{"formula": "C substituting for O in a TiN(001)/monoclinic HfO2(010)/TiN(001) stack", "case": "in monoclinic HfO2, 9.3 Å from the outermost electrode layer at interface 1, site with 3 Hf nearest neighbours, areal density 9.4×10¹³ cm⁻²", "xc": "HSE06", "remark": "one site in one model", "charge state at the electrode's Fermi level [e]": -2, "number of Bader electrons that the electrode gains from the defect": -0.97, "length of the C atom's shortest bond, to Hf [Å]": 2.07, "Bader charge of the C atom [e]": -1.97}